{"compound": "amorphous SiO₂ surface with an OH density of 4.1 nm⁻²", "system": "reaction Ru(C6H6)(chd) → Ru(C6H6)* + chd (Ru(C6H6)(chd) = (benzene)(1,3-cyclohexadiene)ruthenium) at a full inhibitor layer of bis(dimethylamino)dimethylsilane (bound by SiMe2(NMe2)2 + H* → SiC4H12N* + C2H7N; 2.1 per nm²), 1.45 nm² periodic slab model", "method": "HSE06-D3(BJ)//r2SCAN+rVV10", "remark": "not checked against measurements; includes a rearrangement of the surface; one patch of a glass that a learned potential made; the slab has a lower form", "ΔEr for non-interacting reactants going to non-interacting products [eV]": 3.61}
{"compound": "amorphous Si3N4 with 4.3 NH2 and 4.3 NH per nm²", "system": "reaction [C2H3O2]* + Hf(NEtMe)4 → NEtMe* + [C2H3O2]Hf(NEtMe)3 (Hf(NEtMe)4 = tetrakis(ethylmethylamido)hafnium) at a full inhibitor layer of acetic acid (bound by AcOH + NH2* → C2H3O2* + NH3; 4.3 per nm²), 1.16 nm² cell", "method": "HSE06-D3(BJ)//r2SCAN+rVV10", "remark": "not checked against measurements; its edge-sharing tetrahedra may be unusually reactive; one patch of a glass that a learned potential made; the slab has a lower form", "reaction energy to the adsorbed products, relative to the separated reactants [eV]": -1.39, "ΔEr for non-interacting reactants going to non-interacting products [eV]": -0.60}
{"compound": "CH₂CHO(ads) → CH₂CH(ads) + O(ads) on the Mo(110) surface", "method": "rev-vdW-DF2", "remark": "not checked against measurements", "reaction energy with each species adsorbed separately [eV]": -1.64}
{"compound": "amorphous WO₃ with 4.1 × 10¹⁴ OH/cm² (model of W native oxide)", "system": "reaction O-H* + MoCl5 → O-MoCl4* + HCl at a full inhibitor layer of (dimethylamino)trimethylsilane (bound by SiMe3(NMe2) + H* → SiC3H9* + C2H7N; 2.7 per nm²), 1.46 nm² periodic slab model", "method": "optB88-vdW//r2SCAN+rVV10", "remark": "not checked against measurements; a product has no bond to the surface, and might desorb; a surface atom is drawn up, over an unknown barrier; its electronic state is in doubt; may be too low, as electrons probably enter the slab's coarsely sampled conduction band; one patch of a glass that a learned potential made", "reaction energy to the adsorbed products, relative to the separated reactants [eV]": -0.57}
{"compound": "reaction Rh(C2H4)2(acac)* + H* → Rh(C2H4)2* + Hacac* on Rh(211)", "system": "Hacac: acetylacetone (enol), acac: acetylacetonate", "method": "RPBE//rev-vdW-DF2", "remark": "this method puts whole depositions too far uphill; a pose with a barely broken bond is lower", "reaction energy with each species adsorbed separately [eV]": -1.35}
{"compound": "breakdown of CH₂C(O)CHCC already adsorbed on ruthenium (101̄1) into CCCHCO* and CH₂*", "method": "optB88-vdW//rev-vdW-DF2", "remark": "not checked against measurements", "reaction energy with each species adsorbed separately [eV]": 0.20}
{"compound": "reaction C2H4* → 2 CH2* on Si-terminated MnP-type RhSi(011) (axes b < a < c)", "method": "r2SCAN+rVV10//rev-vdW-DF2", "remark": "not checked against measurements", "reaction energy with each species adsorbed separately [eV]": 0.45}
{"compound": "a-Al₂O₃ (7.2 OH nm⁻²) with adsorbed Mo(C₆H₆) formed from Mo(C₆H₆)₂ by release of C₆H₆", "system": "reaction Mo(C6H6)* + H2 → Mo(H2)* + C6H6 (with the co-reactant's H-H bond parted), 1.11 nm² periodic slab model", "method": "rev-vdW-DF2//r2SCAN+rVV10", "remark": "not checked against measurements; one patch of a glass that a learned potential made; the precursor's own reaction is doubtful; the slab has a lower form", "ΔEr for non-interacting reactants going to non-interacting products [eV]": 1.64}
{"compound": "bare TiN(100)", "system": "reaction Ru(EtCp)2 → C14H17Ru* + H* (by C-H scission, on the surface's metal atoms; Ru(EtCp)2 = bis(ethylcyclopentadienyl)ruthenium) at a full inhibitor layer of dichlorodimethylsilane (bound by SiMe2Cl2 → SiC2H6Cl* + Cl*; 1.7 per nm²), less one molecule per cell,, 1.78 nm² cell", "method": "rev-vdW-DF2//r2SCAN+rVV10", "remark": "not checked against measurements; its electronic state is in doubt; other bonds change too", "reaction energy to the adsorbed products, relative to the separated reactants [eV]": -0.04}
{"compound": "SiH₂F₂_ad → SiH₂F_ad + F_ad on TiSi₂(021) (C49 phase, Si termination, axes b > c > a)", "method": "optB88-vdW//rev-vdW-DF2", "remark": "not checked against measurements", "reaction energy with each species adsorbed separately [eV]": -0.60}
{"compound": "surface step cyclo[CH(SiI₃)CHCHCHCH]* → (Cp)* + SiI₃* on the Ru/Si-terminated CsCl-type RuSi(110) surface", "method": "optB88-vdW//rev-vdW-DF2", "remark": "not checked against measurements", "reaction energy with each species adsorbed separately [eV]": -1.42}
{"compound": "surface reaction SiH₂Cl* → SiH₂* + Cl* on the Si-terminated IrSi(011) surface (axes b < a < c)", "method": "r2SCAN+rVV10//rev-vdW-DF2", "remark": "not checked against measurements", "reaction energy with each species adsorbed separately [eV]": -0.37}
{"compound": "GaN(0001), with three Cl for every four top Ga atoms", "system": "etch step *GaCl2 + HF(g) → *GaCl2-F + H (on 1 N) (HF splitting its H-F bond), in-plane supercell area: 1.05 nm2", "method": "HSE06-D3(BJ)//r2SCAN+rVV10", "remark": "not checked against measurements; other bonds change too; the polar slab has an unscreened field; the product isn't quite the equation's", "energy of the product relative to the separated reactants [eV]": 0.54}
{"compound": "cyclo[C(CH₃)(SiCl)CHCHCHCH]* → MeCp* + SiCl* on Si-terminated PtSi(011) (b < a < c)", "method": "optB88-vdW//rev-vdW-DF2", "remark": "not checked against measurements; the surface itself rearranges", "reaction energy with each species adsorbed separately [eV]": 0.12}
{"compound": "reaction Ru(dmbd)(CO)* → Ru(CO)* + dmbd* on Al-terminated RuAl(100)", "system": "dmbd: 2,3-dimethylbutadiene", "method": "r2SCAN+rVV10//rev-vdW-DF2", "remark": "this method puts whole depositions too far uphill", "reaction energy with each species adsorbed separately [eV]": 1.35}
{"compound": "Zr₂Al₂O₇ glass", "system": "reaction Al-O + HF → Al-F + H-O of one molecule with one Al-O bond, for one 1.84 Å Al–O bond chosen for a low-energy transition state, attacked Al bonded to 5 O, leaving O bonded to 2 Al and 1 Zr at 99° and 106° to that bond", "method": "PBE0-D3(BJ) on r2SCAN+rVV10 geometries", "remark": "the same calculation in r2SCAN+rVV10 missed its lab check on reaction energies; a learned potential made the glass; other bonds change too; the search is unsure in glasses with a metal; the molecule falls apart with no barrier; the attacked bond doesn't fully break", "energy change on reaction, starting from the free gas and the gas-free glass (negative when favoured) [eV]": -1.08}
{"compound": "amorphous HfSiO4", "system": "reaction Si-O + H2O → Si-OH + H-O of one molecule with one Si-O bond, at one 1.68 Å bond picked for a low product, with the attacked Si bonded to 4 O, and the leaving O to 2 Si at an angle of 130° to the bond", "method": "r2SCAN+rVV10", "remark": "this method missed its lab check on reaction energies; a learned potential made the glass; other bonds change too; the search is unsure in glasses with a metal", "energy change on reaction, starting from the free gas and the gas-free glass (negative when favoured) [eV]": -1.01}
{"compound": "Cu2O(100) with 5.6 bridging OH per nm² (a model of copper's native oxide)", "system": "reaction Mo(NtBu)2(NMe2)2 → Mo(NtBu)2(NMe2)* + NMe2* (with further changes of bonds; Mo(NtBu)2(NMe2)2 = bis(tert-butylimido)bis(dimethylamido)molybdenum), 1.43 nm² cell", "method": "HSE06-D3(BJ)//r2SCAN+rVV10", "remark": "not checked against measurements; other bonds change too", "energy of the adsorbed products relative to the separated reactants, with surface annealing [eV]": -1.89}
{"compound": "reaction Ni(tmeda)Cl2* + SiH3* → Ni(tmeda)Cl* + SiH3Cl* on Ni/Si-terminated NiSi(111)", "system": "tmeda: tetramethylethylenediamine", "method": "r2SCAN+rVV10//rev-vdW-DF2", "remark": "this method puts whole depositions too far uphill", "reaction energy with each species adsorbed separately [eV]": -0.47}
{"compound": "TaBr₅* + Al* → TaBr₄* + AlBr* on Al-terminated Al₃Ta(110)", "method": "optB88-vdW//rev-vdW-DF2", "remark": "this method puts whole depositions too far uphill; the surface itself rearranges", "reaction energy with each species adsorbed separately [eV]": -0.89}
{"compound": "bare Cu(111)", "system": "reaction Si2Cl6 → Si(SiCl3)Cl2* + Cl*, 0.88 nm² cell", "method": "RPBE//r2SCAN+rVV10", "remark": "not checked against measurements", "energy of the adsorbed products relative to the separated reactants, with surface annealing [eV]": 0.50}
{"compound": "the reaction CHCHCHCHCH* → CHCHCHCCH* + H* on Si-terminated hexagonal MoSi2(10-11)", "method": "rev-vdW-DF2", "remark": "not checked against measurements", "reaction energy with each species adsorbed separately [eV]": -0.25}
{"compound": "TiI₄* → TiI₃* + I* on Si/Ti-terminated Ti₅Si₃(0001)", "method": "rev-vdW-DF2", "remark": "this method puts whole depositions too far uphill; the program warned about an electronic state", "reaction energy with each species adsorbed separately [eV]": -2.18}
{"compound": "CH₃C(O)CHCCH* → CH₃CCHCCH* + O* on Al/Ir-terminated IrAl(110)", "method": "r2SCAN+rVV10//rev-vdW-DF2", "remark": "not checked against measurements", "reaction energy with each species adsorbed separately [eV]": 0.07}
{"compound": "HI* dissociation to H* and I* on γ-TiAl(110) with Al termination", "method": "RPBE//rev-vdW-DF2", "remark": "not checked against measurements", "reaction energy with each species adsorbed separately [eV]": -1.58}
{"compound": "Si(100) 2×1 with both atoms of every dimer bearing one Br", "system": "etch step (*Si)SiBr3 → *SiBr + SiBr2(g) (SiBr2 leaving; once the site has reacted with 2 HBr), in-plane supercell area: 1.18 nm2", "method": "r2SCAN+rVV10", "remark": "not checked against measurements; includes the strain of a crowded layer", "reaction energy to the adsorbed products, before desorption [eV]": 0.11}
{"compound": "the reaction Cu(cod)* → Cu(cyclo[CCH2CH2CHCHCH2CH2CH])* + H* on Al-terminated θ-CuAl2(001)", "system": "cod: 1,5-cyclooctadiene", "method": "optB88-vdW//rev-vdW-DF2", "remark": "this method puts whole depositions too far uphill; the surface itself rearranges", "reaction energy with each species adsorbed separately [eV]": 0.23}
{"compound": "CH₂C* dissociation into CH₂* and C* on Ir(111)", "method": "r2SCAN+rVV10//rev-vdW-DF2", "remark": "not checked against measurements", "reaction energy with each species adsorbed separately [eV]": 0.63}
{"compound": "amorphous HfO₂ surface with an OH density of 6.7 nm⁻²", "system": "reaction Hf(NMe2)4 → HfC8H24N4(H)* (in which the surface's O-H bond parts, with what it took from the surface in brackets; Hf(NMe2)4 = tetrakis(dimethylamido)hafnium) at a full inhibitor layer of CF3COOH (bound by CF3COOH + OH* → C2O2F3* + H2O; 4.2 per nm²), 1.19 nm² periodic slab model", "method": "r2SCAN+rVV10", "remark": "not checked against measurements; a product has no bond to the surface, and might desorb; one patch of a glass that a learned potential made", "reaction energy to the adsorbed products, relative to the separated reactants [eV]": -1.18}
{"compound": "bare Co(0001)", "system": "reaction [C2H5O]* + Hf(NMe2)4 → NMe2* + [C2H5O]Hf(NMe2)3 (Hf(NMe2)4 = tetrakis(dimethylamido)hafnium) at a full inhibitor layer of ethanol (bound by EtOH → C2H5O* + ½ H2; 5.4 per nm²), 1.47 nm² cell", "method": "r2SCAN+rVV10", "remark": "not checked against measurements; the separated products may be too high", "ΔEr for non-interacting reactants going to non-interacting products [eV]": 0.48}
{"compound": "reaction C2* → 2 C* on Al/Sc-terminated Al3Sc(111) precovered with 13.8 Al per nm²", "system": "periodic surface cell of 1.16 square nanometres", "method": "optB88-vdW//rev-vdW-DF2", "remark": "not checked against measurements", "reaction energy with each species adsorbed separately [eV]": -1.10}
{"compound": "NH₂ + O → NH + OH reaction with all species adsorbed on Al/Co-terminated CoAl(110)", "method": "optB88-vdW//rev-vdW-DF2", "remark": "not checked against measurements", "reaction energy with each species adsorbed separately [eV]": 0.11}